DFT results

Task: estimate the vdW-DF3-opt1 result for K<sub>5</sub>AuBr<sub>4</sub> in C2/m, #12 (remark: doubtful: it includes the strain energy of another functional's geometry).
Answer: formation enthalpy -1.65 eV atom⁻¹